Simulation summary

## TiLaSrN$_{3}$ (space group C2/c)
r2SCAN results
volume: 16.6 Å³ per atom

## CrPdAgO$_{4}$ (space group Pnma)
r2SCAN+U results
formation energy: -1.10 eV per atom

## TaVO5 (space group Pmn21), temperature: 300
Boltzmann equation in PET-MAD, on a structure that the potential relaxed and DFT didn't results
share of the lattice thermal conductivity that is tunnelling between modes at 300 K by the Boltzmann equation in a learned potential: 11.13 %
share of the heat-carrying phonons' scattering that is by four-phonon collisions at 300 K by the Boltzmann equation in a learned potential: 9.5 %
free path beyond which half of the heat is carried at 300 K by the Boltzmann equation in a learned potential: 7.8 nm
lattice thermal conductivity along a at 300 K by the Boltzmann equation in a learned potential: 5.73 W/(m K)
lattice thermal conductivity along b at 300 K by the Boltzmann equation in a learned potential: 5.18 W/(m K)
lattice thermal conductivity along c at 300 K by the Boltzmann equation in a learned potential: 2.15 W/(m K)

## SnZnAg$_{2}$S$_{4}$ (space group Pc), temperature: 300
r2SCAN+rVV10 results
lattice thermal conductivity in its best direction at 300 K by the Boltzmann equation in r2SCAN: 0.69 W/(m K)
mean lattice thermal conductivity with one isotope of each element at 300 K by the Boltzmann equation in r2SCAN: 0.65 W/(m K)
share of the heat-carrying phonons' scattering that is by four-phonon collisions in r2SCAN with dispersion forces at 300 K: 29 %
free path beyond which half of the heat is carried at 300 K by the Boltzmann equation in r2SCAN: 13.1 nm
lattice thermal conductivity along a at 300 K by the Boltzmann equation in r2SCAN: 0.63 W/(m K)
lattice thermal conductivity along b at 300 K by the Boltzmann equation in r2SCAN: 0.62 W/(m K)

## Mo$_{4}$C$_{15}$O$_{3}$N$_{4}$Cl$_{8}$ (space group Amm2)
r2SCAN results
width of the clear window above the lowest plasmon: 0.21 eV
width of the hyperbolic range of photon energy: 1.92 eV
chroma C*: 27
lightness L*: 53
redness a*: 27
yellowness b*: -1

## RuMoB$_{4}$ (space group Pmma)
r2SCAN results
density: 7.29 g/cm³
cohesive energy: 6.49 eV/atom
states at Fermi level: 0.168 per eV per atom

## zinc-blende AlP (space group F-43m)
HSE06, without spin-orbit coupling results
theoretical band gap in the photodiode: 2.29 eV

## GaSbO$_{4}$ (space group P$\bar{4}$2$_{1}$m)
r2SCAN+rVV10 results
density: 6.62 g/cm³
energy above competing phases: -106 meV/atom
cohesive energy: 4.74 eV/atom
experiment: GaSbO4 (tetragonal, P42/mnm): density = 6.57 g/cm³

## Lu$_{2}$CN (space group R$\bar{3}$m)
r2SCAN results
volume: 14.1 Å³ per atom

## PbLuMn2Te8 (space group P4mm), wavelength: 633, thickness: 10
r2SCAN+rVV10 results
least plasma energy over polarisations: 0.21 eV
ratio of the second-greatest to the greatest of the three principal plasma energies: 1
width of the clear window above the lowest plasmon: 0.00 eV
reflectance at 633 nm: 44 %
plasmonic quality −ε1/ε2 at 633 nm: 0.00
lightness L*: 58

## TaSnInO$_{6}$ (space group P312), temperature: 300
r2SCAN results
lattice thermal conductivity in its best direction at 300 K by the Boltzmann equation in r2SCAN: 18.05 W/(m K)
mean lattice thermal conductivity with one isotope of each element at 300 K by the Boltzmann equation in r2SCAN: 17.49 W/(m K)
share of the heat-carrying phonons' scattering that is by four-phonon collisions at 300 K by the Boltzmann equation in r2SCAN: 2.9 %
free path beyond which half of the heat is carried at 300 K by the Boltzmann equation in r2SCAN: 66.8 nm
lattice thermal conductivity along a at 300 K by the Boltzmann equation in r2SCAN: 17.00 W/(m K)
lattice thermal conductivity along b at 300 K by the Boltzmann equation in r2SCAN: 17.00 W/(m K)

## stannite CdCu$_{2}$GeSe$_{4}$
r2SCAN results
magnetic moment: 0.00 μB per atom

## Mg3VO4 (space group P2/c)
Boltzmann equation in r2SCAN+U results
mean width of the phonons, as a share of their frequency, in r2SCAN+U at 300 K: 0.7 %

## AgCaI$_{3}$ (space group C2/m)
r2SCAN results
volume: 39.1 Å³ per atom

## LiAs$_{3}$O$_{8}$ (space group Cmmm)
HSE06 results
theoretical least direct gap: 2.35 eV
theoretical band gap with spin-orbit coupling: 2.35 eV

## AlScF$_{6}$ (space group R$\bar{3}$), temperature: 300
HSE06 results
lattice thermal conductivity along c at 300 K by the Boltzmann equation in HSE06: 5.85 W/(m K)